With r²SCAN, we obtain for a (110)-oriented TaBi2NaO6 surface (Pa-3) a specific surface energy of 0.87 J/m².
With r²SCAN, we obtain for SnPd3Mg6 (P4/mmm) a formation enthalpy of -0.47 eV per atom.
With r²SCAN, we obtain for Ca2BO3Cl (P2_1/c) a total magnetic moment per atom of 0.00 μ_B/atom.
Calculations on Ni2Li5Si2 (P-3m1) with r²SCAN (remark: the magnetic order is undecided) yield a total magnetic moment per atom of 0.00 μ_B/atom.
With GGA-PBEsol, we obtain for Al4FeMnN6 (R3m) (remark: the magnetic order is undecided) a total magnetic moment per atom of 0.12 μ_B/atom.
With r2SCAN+rVV10, we obtain for SnCaSr2BaSeS4 (P1) a formation enthalpy of -2.02 eV per atom.
Calculations on Ni2Y2O7 (Fd-3m) with Boltzmann equation in r2SCAN+U yield a coherence fraction κ_C/κ_L at 300 K (r2SCAN+U, BTE) of 5.48 %, a lattice thermal conductivity anisotropy κ_max/κ_min at 300 K (r2SCAN+U, BTE) of 1.00, a lattice thermal conductivity along the least conductive direction at 300 K (BTE, r2SCAN+U) of 10.76 W/m-K, a mean fractional phonon linewidth ⟨Γ/ω⟩ at T = 300 K from r²SCAN+U of 1.5 % and a r2SCAN+U direction-averaged lattice thermal conductivity κ_L at 300 K of 10.76 W/m-K.
Calculations on InYTeSe (R3m) (temperature: 300) with Boltzmann equation in r2SCAN+rVV10 yield a directionally averaged lattice thermal conductivity κ_L at 300 K from the r2SCAN phonon BTE of 1.12 W/m-K, a minimum over directions of the lattice thermal conductivity κ_l at 300 K from r2SCAN Boltzmann transport of 0.80 W/m-K, a ratio of κ_L in the most conductive direction to that in the least conductive at 300 K (Boltzmann transport, r²SCAN) of 1.60, a r2SCAN BTE mode-averaged phonon linewidth normalized by frequency at 300 K of 3.70 % and a fractional contribution of intermode tunnelling to κ_ph at T = 300 K from the phonon Boltzmann equation in r2SCAN of 7.77 %.
Calculations on LiNbGa2 (P4/mmm) with phonons alone in r2SCAN, at 300 K yield an electron mean free path λ at 300 K (r2SCAN) of 18.6 nm.
With r2SCAN, of the electrons alone, at long wavelengths, we obtain for Hf4Cr3Ag2Si3O24 (C2) a double refraction of 0.049 and a refractive index of 1.934.
With r²SCAN, we obtain for Nb2CaBaO6 (Pmn2_1) a D_calc of 5.78 g/cm3, an energy relative to competing phases of 81 meV/atom, an atomization energy per atom of 6.44 eV per atom and a total density of states (TDOS) at E_F of 0.28 per eV per atom.
Calculations on MoCu2O4 (C2/c) (temperature: 900, bands: hse06, carriers: electrons, doping: 19) with AMSET without the carriers' screening of phonons (r2SCAN's bands fitted to HSE06's, with spin-orbit coupling) yield a μ_n at 900 K from AMSET of 1 cm²/(V s), an electron mobility μ_e at 900 K along the second-highest-mobility axis (AMSET) of 1 cm²/(V s), a fraction of electron scattering due to polar phonons in the pure crystal at 900 K of 87 %, a polar optical phonon scattering rate of electrons in the pure crystal at 900 K of 310.9 per ps, a μ_e (n = 10¹⁹ cm⁻³, 900 K, AMSET) of 1 cm²/(V s) and an electron conductivity σ_n at 900 K (10¹⁹ electrons/cm³, AMSET) of 1 S/cm.